Compound, Space group, System, Method, Remark, Result
ZrPt7Si2, I4/mmm, "(100) surface, 6.0 Å film", HSE06, -, calculated electronic band gap 0.0 eV
WMoRuIr, "Pmmm, no. 47", "ruthenium-site indium (InRu), sublattice concentration 1/8", r2SCAN, -, DOS within ~0.4 eV of EF 0.645 states/eV per atom
Ta3NbMoS10, Cm, -, optB88-vdW, "doubtful: the average over energy may be far from the value at the Fermi level itself, and can even change the other way", DOS within ~0.4 eV of EF 0.541 states/eV per atom
Ca₂Pd₆Sn (0001), "P3̄m1, no. 164", thickness t = 11.9 Å, WC, -, DOS within ~0.2 eV of EF 0.307 states/eV per atom
FeCoPt₄Ni₄ (110), "P4mm, no. 99", thickness t = 7.5 Å, HSE06, -, net magnetic moment μ 1.1 Bohr magnetons per atom
Sc₃AuIn₂ (110), "P4/mmm, no. 123", thickness t = 9.4 Å, r2SCAN+SOC, doubtful: it includes the strain energy of another functional's geometry, surface energy σ 1.1 J m⁻²
Bi2Si3O9, P63/m, "Hg substituting for Bi, 1 in 4", MS0, -, total spin moment ms of the cell 0.999 Bohr magnetons; largest on-site spin moment 0.158 Bohr magnetons
BaSrS2O8, P-3m1, "N substituting for O (1-fold site), 1 in 24", HSE06, -, calculated max. energy gap near EF 3.571 eV; calculated electronic gap between occupied and empty levels 1.953 eV; total spin moment ms of the cell 1 Bohr magnetons; largest on-site spin moment 0.543 Bohr magnetons
Ca₆InO₈, "Fm3̄m, no. 225", "neutral hydrogen interstitial (Hᵢ), 30 atoms per supercell", LDA, -, DOS within ~0.4 eV of EF 0.467 states/eV per atom
Hf₂FeIr₂CoGa₂, "P4̄m2, no. 115", "gallium-site aluminum (AlGa), dopant: Al, 12.5%", PBEsol, -, a 4.336 angstrom; unit-cell parameter c 6.136 angstrom; mean dopant–neighbour distance over the 8 closest atoms 2.642 angstrom; change in cell volume per atom 0.006 %
Ba₃CaTe₄, "Cmmm, no. 65", "neutral oxygen interstitial (Oᵢ), 32 atoms per supercell, pure elements as reference", BEEF-vdW, doubtful: it includes the strain energy of another functional's geometry, formation energy E_f -1.5 eV
Hf2Au3, P4/nmm, "(101) surface, 10.2 Å film", HSE06, -, calculated electronic band gap 0.0 eV
Pt₅AlSn, "P4/mmm, no. 123", "neutral hydrogen interstitial (Hᵢ), 28 atoms per supercell", r2SCAN, -, largest host-atom relaxation distance 0.208 angstrom
M-type LuTaO4, C2/c, "Re substituting for Lu, 1 in 4", PBEsol, -, calculated max. energy gap near EF 2.462 eV; calculated electronic gap between occupied and empty levels 0.171 eV
Zr2Ta4Mo2Si3Ge, C2, -, PET-OMAD-S (machine-learned potential), -, polycrystalline shear wave velocity 2.906 km/s; Debye characteristic temperature from elastic data 380.4 K
Ti₃NbN, "R3̄m, no. 166", -, HSE06, -, DOS within ~0.4 eV of EF 0.446 states/eV per atom
Au₅Ag₄In₂, "Pbam, no. 55", -, PBEsol, -, DOS within ~0.4 eV of EF 0.291 states/eV per atom
orthorhombic LaTaO₄, -, "lanthanum-site barium (BaLa), sublattice concentration 1/4", LDA, -, calculated max. energy gap near EF 3.108 eV; calculated electronic gap between occupied and empty levels 0.054 eV
Ti₂ZnN, -, "thin (101̄0)-oriented layer, t ≈ 13 Å, outermost Ti atoms replaced with Cr", PBEsol, -, mean nearest-neighbour (NN) spacing 2.176 angstrom; thickness between the outermost atoms 11.22 angstrom; nearest-neighbour distance from a substitution site to the rest of the slab 1.920 angstrom
Ti5AlSb2, I4/mcm, "(101) surface, 6.9 Å film", BEEF-vdW, doubtful: it includes the strain energy of another functional's geometry, surface energy σ 1.7 J m⁻²
CdHgZnTe₃, "P3m1, no. 156", -, HSE06, -, calculated max. energy gap near EF 0.893 eV; calculated electronic gap between occupied and empty levels 0.893 eV
RaGa₂SiSe₆, "P1, no. 1", -, r2SCAN, -, a 6.532 angstrom; b-axis length 6.608 angstrom; unit-cell parameter c 6.747 angstrom
FeCo₅Al₆ (010), "Cmmm, no. 65", thickness t = 18.0 Å, LDA, -, calculated electronic band gap 0.0 eV
Tl₂SeBr₆, "I4/m, no. 87", "neutral selenium vacancy (VSe), 36 atoms per supercell, pure elements as reference", WC, doubtful: it includes the strain energy of another functional's geometry, formation energy E_f 2.3 eV